| compound | space group | system | method | remark | result |
|---|---|---|---|---|---|
| the gas-phase insertion MoCp2Cl2 + SiF2 → Mo(SiClF2)Cp2Cl | - | - | ωB97X-D3(BJ) | spin-contaminated | singlet TS entropy relative to isolated reactants (T = 298 K, p = 1 bar) -188.6 J/(mol K); zero-point vibrational energy contribution to the enthalpy of activation from separated reactants along the singlet path 1.8 kJ/mol |
| In2O3 in the amorphous state | - | O atom (bonded to 4 In; 3.22 Å from the defect) at an O vacancy (charge +2; the missing O was bonded to 4 In; nearest metals In at 2.5 Å, In at 2.5 Å, In at 2.5 Å, In at 2.7 Å and In at 3.5 Å) | r2SCAN | not checked against measurements; a learned potential made the glass; without the cell's charged background, about 0.2 eV higher per unit of positive charge; with the core hole its sign may differ | initial-state O 1s core-level binding energy shift relative to the O average in the defect-free film 0.16 eV; initial-state O 1s core-level shift (CLS) from the same atom's binding energy in the pristine structure 0.23 eV |
| θ-Al2O3 | C2/m | interstitial Mn, in the lowest form on its migration path | PBEsol | the supercell may bias an open shell's anisotropy; not checked against measurements | algebraically smallest eigenvalue of P_ij, the elastic dipole tensor, in the +2 charge state with E_F at the valence-band edge (positive if the crystal expands) 5.5 eV; intermediate principal value of the elastic dipole tensor (positive = expansive) for charge state +2, Fermi level at the VBM 19.6 eV; largest principal value of the elastic dipole tensor in charge state +2 with the Fermi level at the VBM (positive for lattice expansion) 30.5 eV |
| α-Ge | - | P(Ge)–Bi(Ge) pair, total magnetic moment 1 μB for q = +1 and 0 μB for q = 0 | DD-r²SCAN | one charge is never the lowest (negative U); it has rearranged away from the named sites | ΔQ (+1/0) 6.33 amu^½ Å; max. atomic displacement, +1/0 0.76 angstrom |
| wurtzite ZnS with Mg on 50% of the cation sites | - | stress-free, one quasi-random Zn24Mg24S48 cell | PBEsol | not checked against measurements | static dielectric tensor component ε_11 = ε_22 at constant strain (3 ∥ c) 7.68; clamped static relative permittivity along the c axis 8.22; high-frequency relative permittivity ε_∞ perpendicular to c 4.98; ε∞ (E ∥ c) 5.09 |
| Lu-doped m-HfO2 (P21/c), 6.25 cat% Lu, with 1.56% compensating O vacancies | - | lattice-matched to the polar phase's (001) plane under -2% biaxial strain, own minimum-energy orientation, cation disorder from a single Hf30Lu2O63 SQS | r2SCAN | not checked against measurements | ΔE relative to the polar Pca2_1 film -42.9 meV per formula unit |
| reactant complex of the gas-phase oxidative addition RhCp + PH3 → RhH(PH2)Cp | - | multiplicity = 3 | PBE0-D3(BJ)//ωB97X-D3(BJ) | not checked against measurements | H_rel (298 K, separated reactants as zero) -160.8 kJ/mol |
| hydroxylated m-HfO2 (001) surface, bridging OH density 7.6 nm⁻² | - | etch step *Hf + *OH + HF(g) + NH3(g) → *Hf-F + H2O(g) + NH3(g) (HF turning OH into H2O, with NH3 as the proton's relay), surface unit cell of 1.06 nm² | r²SCAN+rVV10 | not checked against measurements; a barrierless path may exist; a better way to the gas may need less; a higher saddle may lie on the way; the saddle covers only a later part of the step | overall activation barrier including product desorption (maximum energy increase from any state to a subsequent one) 2.54 eV |
| Ga2O3 in the amorphous state | - | reaction Ga-O + H2S → Ga-SH + H-O of one molecule with one Ga-O bond, representative scissile bond of 2.01 Å, attacked Ga center 6-fold coordinated by O, departing O 3-fold by Ga, angled 107° and 131° from that bond | r²SCAN+rVV10 | this method missed its lab check on reaction energies; a learned potential made the glass; other bonds change too; the search is unsure in glasses with a metal | overall reaction energy from the free gas molecule and guest-free glass to the product (negative if downhill) 1.19 eV |
| MgF2 (110) | - | ligand transfer F* + SiCl(CH3)3 → Cl* + SiF(CH3)3, which hands Cl to a top Mg atom (originally bonded to 5 F), surface unit cell of 1.58 nm² | rev-vdW-DF2//r²SCAN+rVV10 | not checked against measurements; the ligand ends on another atom | ΔE (most strongly bound state found → separated products) 1.21 eV |
| Si2H6* + Cl* → SiH3SiH2* + HCl* on Co/Si-terminated CoSi(100) with 8.5 Cl/nm² precoverage | - | 1.17 nm² surface supercell | harmonic transition-state theory on rev-vdW-DF2 | this method missed its lab check on clean surfaces' barriers; the surface itself rearranges; it may split as it lands; the layer rearranges into a higher form than its reference, and a lower one may exist | lg(k_f/s⁻¹) at 200 °C, site-normalised, unit coverages -5.3; lg(k_f/s⁻¹) at 300 °C, site-normalised, unit coverages -2.5; lg(k_f/s⁻¹) at 400 °C, site-normalised, unit coverages -0.5 |
| bare w-ZnO(10-10) | - | surface Zn atom (bonded to 3 O, and to Cl of the adsorbate; level with the adsorbate-free surface's top heavy atom) beside reacted SiMe3Cl (split into C3H9Si (on O) and Cl (on Zn)), coverage = 0.75/nm2 | PBEsol ΔSCF on r²SCAN+rVV10 geometries | its lab check passed, but had no case like this; other products may be lower | Zn 2p3/2 core-level shift with respect to the substrate line 0.29 eV |
| Mo | Im-3m | vacancy-assisted potassium migration, occupying the Mo lattice site, associated with a missing Mo atom | PBEsol on r²SCAN geometries | the same calculation in r2SCAN missed its lab check on differences between solutes | activation energy for diffusion including vacancy formation, thermal equilibrium vacancies 3.83 eV; diffusion activation energy at constant vacancy concentration 0.85 eV |
| β-Si3N4(0001) with 6.0 NH2 and 6.0 NH per nm² | - | reaction N-SiH2Me* + NH3 → N-SiHMe(NH2)* + H2 (co-reactant's ligand exchange; following N-H* + SiH3Me → N-SiH2Me* + H2; the grafted Si is bonded to one NH of the surface), 1.50 nm² cell | transition-state theory on HSE06-D3(BJ)//r²SCAN+rVV10 | r2SCAN+rVV10 missed its lab check on barriers | log10 of the barrier-crossing rate in s⁻¹ per vacant site from the gas phase at 100 °C and 1 Torr -16.5; log10 of the barrier-crossing rate in s⁻¹ per vacant site from the gas phase at 200 °C and 1 Torr -12.7; log10 of the barrier-crossing rate in s⁻¹ per vacant site from the gas phase at 300 °C and 1 Torr -10.2; log10 of the barrier-crossing rate in s⁻¹ per vacant site from the gas phase at 400 °C and 1 Torr -8.5; log_10 k(100 °C) for barrier crossing by the adsorbed reactant (k in s⁻¹) -9.5; log_10 k(200 °C) for barrier crossing by the adsorbed reactant (k in s⁻¹) -5.1 |
| Ga dangling bond (backed by three N) after Br addition, near the interface of Si3N4 on the polar faces of GaN | - | 0.6 Å into the GaN from its (0001) gallium-face interface with Si3N4 (interface 1) | r2SCAN | one site in one model; a metastable level in HSE06; the glass itself may hold the carrier; a lower structure may be missing; the passivant also bonds to other atoms; the carrier is trapped on other atoms nearby; the same calculation in HSE06 missed its lab check | Fermi level position above the GaN VBM where the stable charge state changes between +1 and 0 0.37 eV |
| Si(100)-(2×1) with H-saturated dimers (1 H on each dimer Si) | - | recoil ejection of H from the surface, velocity given to the outermost H atom at 50° from the outward normal, random unshadowed azimuth, 1 H-Si bond to the surface, 1.18 nm² cell, T = 0 K | r²SCAN molecular dynamics | this method missed its lab check on differences between elements' cohesive energies; a weaker kick sends it skimming sideways, and might free it in the end; from the kinematics of one elastic head-on hit from behind, so not a sputtering threshold | E_min for He ions to deliver the threshold recoil 7.14 eV; E_min for Ne ions to deliver the threshold recoil 25.3 eV; E_min for Ar ions to deliver the threshold recoil 47.8 eV; E_min for Kr ions to deliver the threshold recoil 97.7 eV; E_min for Xe ions to deliver the threshold recoil 152 eV; electron energy at which the maximum energy transfer T_max equals the threshold recoil energy 2.11 keV |
| CCHCHCHCHC adsorbed on Si/Ti-terminated C54-TiSi2(131) (axes a < b < c) | - | - | rev-vdW-DF2 | - | smallest bond length between C of the adsorbate and Si of the surface 1.81 angstrom; smallest bond length between C of the adsorbate and Ti of the surface 2.04 angstrom; longest C-C bond length in the adsorbate 1.44 angstrom |
| gaseous SbH2(OtBu) | - | name: (tert-butoxo)dihydridoantimony | ωB97M-V//ωB97X-D3(BJ) | not checked against measurements | IE_v 9.44 eV; EA_adiab 0.09 eV; vertical detachment energy of the anion 1.64 eV |
| gas-phase proton-transfer reaction W(CH3O)Br4 + CH3OH → W(CH3O)2Br3 + HBr | - | - | transition-state theory with Eckart tunneling on PBE0-D3(BJ)//ωB97X-D3(BJ) | the same calculation in ωB97M-V missed its lab check on rates; overstated, as the saddle lies below the reactants; strong spin-orbit coupling is left out | log10 k at 100 °C (high-pressure limit, k in cm³ molecule⁻¹ s⁻¹) -13.0; log10 k at 200 °C (high-pressure limit, k in cm³ molecule⁻¹ s⁻¹) -13.4; log10 k at 300 °C (high-pressure limit, k in cm³ molecule⁻¹ s⁻¹) -13.7; log10 k at 400 °C (high-pressure limit, k in cm³ molecule⁻¹ s⁻¹) -13.8 |
| thermal ALD of TiN on N/Ti-terminated TiN(100) from Ti(N(CH3)2)3Cp, then NH3 | - | doses: 10 Pa for 2 s then 100 Pa for 10 s, with 5 s purges | a mean-field microkinetic model on r²SCAN+rVV10//rev-vdW-DF2 (worse than guessing on published processes) | this model missed its lab check; the model lacks some of a nitride's states, so a lack of growth may be false; growth from the precursor alone may be false; the model has no sink for the precursor's carbon, so any that stays limits growth | onset temperature of the ALD window in a scan from 50 to 400 °C 400 °C |
| gaseous CrO2H(NMe2) | - | name: (dimethylamido)hydridodioxochromium | r²SCAN-D4//ωB97X-D3(BJ) | not checked against measurements; the double hybrid and the other functionals disagree | adiabatic ionization energy (rearranged cation) 7.16 eV; EA_vert 1.04 eV; EA_adiab 1.75 eV; vertical detachment energy of the anion 2.42 eV |
| amorphous mixed oxide of indium, gallium and zinc in the atomic proportions 1:1:2 | - | Zn atom (bonded to 4 O; 3.27 Å from the defect) at interstitial H (charge -1; as a hydroxyl; nearest metals Zn at 2.5 Å, Zn at 2.6 Å, Ga at 2.7 Å, In at 2.9 Å and Zn at 3.0 Å) | HSE06 on r²SCAN geometries | such values missed their lab check; a learned potential made the glass; metals trap two of the electrons, and in HSE06 such forms are almost never as stable as charge +1; includes a lasting rearrangement of the glass | ⁶⁷Zn C_Q 22.6 MHz |
| CuCl(110) | - | ligand transfer Cl* + Ga(CH3)3 → CH3* + GaCl(CH3)2, which hands CH3 to a top Cu atom (originally bonded to 3 Cl), 1.60 nm² cell | RPBE//r²SCAN+rVV10 | r2SCAN+rVV10 missed its lab check on barriers; a higher saddle may lie on the way; a lower path may exist; other bonds change too; the whole slab distorted, so it may not be the real surface | intrinsic barrier from the adsorbed state 0.89 eV; TS energy relative to separated reactants 1.31 eV; E_TS − E_products(ads) 0.68 eV |
| orthorhombic Sb2Se3 | - | point defect Cd(Sb), Wyckoff 4c, CN = 6 (Se), d_avg = 2.95 Å | r²SCAN+rVV10 | - | Q_Bader(Cd), q = +1 0.84 e; Q_Bader(Cd), q = -1 0.81 e |